Computed values

Within SevenNet-0 (machine-learned potential), Be3S4Se2Zn3 (Cm, no. 8) (remark: without LO-TO splitting) is found to have a top zone-centre optical mode of 529 1/cm. MgGeN2 (R3m) was studied in PET-MAD-S 1.6 (machine-learned potential) (remark: without LO-TO splitting), where its top zone-centre optical mode equals 854 1/cm. As2PdPtSr (P4/nmm, no. 129) was studied in PET-OMat-S (machine-learned potential) (remark: without LO-TO splitting), where its top zone-centre optical mode equals 201 1/cm. Within PET-OMat-S (machine-learned potential), NiPtV (Imm2, no. 44) (remark: without LO-TO splitting) is found to have a top zone-centre optical mode of 240 1/cm. Within PET-OMat-S+D3(BJ) (machine-learned potential), Bi3SbSeTe5 (Pm, no. 6) (remark: without LO-TO splitting) is found to have a top zone-centre optical mode of 157 1/cm. ordered Si1.5Ge0.5C (Cc, no. 9) was studied in PET-OMat-S (machine-learned potential) (remark: without LO-TO splitting), where its top zone-centre optical mode equals 746 1/cm. Within MACE-MPA-0 (machine-learned potential), CN2Nb3 (P-6m2, no. 187) (remark: without LO-TO splitting) is found to have a top zone-centre optical mode of 512 1/cm. Within MACE-MPA-0+D3(BJ) (machine-learned potential), Ga4TeSeS2 (Cm) (remark: without LO-TO splitting) is found to have a top zone-centre optical mode of 303 1/cm.